Calculated properties

Q: What does GGA-PBEsol give for Co diffusion in bulk fcc Ir (remark: the same calculation in r2SCAN missed its lab check)?
A: The relative energy of substitutional Co, referenced to the most stable Co state there is 0.00 eV and the energy of the Co_Ir–v_Ir pair above the most favourable Co configuration there is 1.91 eV.